Interstitial O at the 1/2⟨111⟩ 71° mixed dislocation in W in Im-3m (Burgers vector 1/2⟨111⟩, line along ⟨111⟩, glide plane (110), one defect per 8.2 Å of line) was studied in PBEsol, where its O nearest-neighbour distance at the dislocation core equals 2.05 Å, its Löwdin Q(O), core site equals -0.57 e, its lowest-energy site to core center distance equals 2.0 Å and its excess Voronoi volume of its most stable site in the clean dislocation core equals 9.0 %.